Formula  Symmetry  Case  Functional  Result
Sr2PdAuIn4  Amm2  point defect Pt_Pd, 1/4 substitution  HISS  N(E) within ~0.4 eV of E_F 0.324 states/eV per atom
ordered CrTa0.5Nb0.5C2  R-3m  (11-20) slab, d_slab = 6.1 Å  HISS  N(E) within ~0.2 eV of E_F 0.196 states/eV per atom; spin polarization around the Fermi energy 73.23 %; largest on-site spin moment 2.920 Bohr magnetons